Computed values

- rhombohedral LiLa2FeO6 in R-3, no. 148, ruthenium replacing iron, 1/4 substitution: r2SCAN+rVV10 (remark: not the ground state) total spin magnetic moment of the cell 12 Bohr magnetons, largest single-site spin moment (m_max) 2.459 Bohr magnetons
- Li2IrI2Br4 in C2/m: r2SCAN+D3(BJ) D_calc 5.362 g/cm3, mean nearest-neighbour (NN) spacing 2.553 Å, a-axis lattice constant 6.614 Å, b-axis length 11.80 Å, unit-cell edge length c 6.187 Å, conventional unit-cell parameter β 90.84 degrees
- tetragonal Pd5Zn2Al in I4/mmm, no. 139: PET-OMat-S (machine-learned potential) wavenumber of the lowest-lying optical phonon at the Brillouin zone centre (negative if imaginary) 96.72 cm^-1
- trigonal Ti3SiCN in P-3m1, no. 164: r²SCAN a-axis lattice constant 3.019 Å, unit-cell edge length c 17.70 Å
- δ-MoN in P63mc: LAK electronic density of states near the Fermi level (within about 0.4 eV) 0.361 states/eV per atom
- Ti6Cu4InPb5 in Amm2: r²SCAN electronic density of states near the Fermi level (within about 0.4 eV) 0.736 states/eV per atom
- monoclinic CdSrCa3O5 in Cm, no. 8: PBEsol ΔH_mix relative to CdSr4O5 (C2/m) and CdCa4O5 (C2/m) 14.23 meV atom⁻¹
- cubic PtSbS in P213, no. 198, neutral missing platinum atom, 24-atom supercell, elemental reference states: TM (remark: doubtful: it includes the strain energy of another functional's geometry) E_f 0.7 eV
- tetragonal Ti2Ni2AlBi(110) surface in I-42d, no. 122, film 6.2 angstroms in thickness: SOGGA E_surf 2.0 J m⁻²
- monoclinic ordered In0.6Al0.4As0.2Sb0.8(100) surface in C2, no. 5, film 19.8 angstroms in thickness: HSE06 E_surf 0.7 J m⁻²
- monoclinic Ge2N2O in Cm, no. 8, arsenic replacing germanium, 1/12 substitution: r2SCAN+D3(BJ)-ATM (remark: doubtful: it includes the strain energy of another functional's geometry) substitution energy 3.1 eV
- orthorhombic Rb2PdP2(100) surface in Cmcm, no. 63, film 13.0 angstroms in thickness: PBEsol computed smallest direct gap 0.344 eV
- rhombohedral Au4Zn(0001) surface in R-3m, no. 166, film 11.4 angstroms in thickness: r2SCAN+D4 (remark: doubtful) work function 5.1 eV
- CuGa2AsTe2 in I-4m2, (100) surface, 8.3 Å film: PET-MAD-S 1.6 (machine-learned potential) E_surf 0.5 J m⁻²
- Sc3PtAu2In3 in P31m: HISS electronic density of states near the Fermi level (within about 0.4 eV) 0.276 states/eV per atom
- orthorhombic CsBeF3(001) surface in P212121, no. 19, film 12.9 angstroms in thickness: TASK ionisation energy 7.5 eV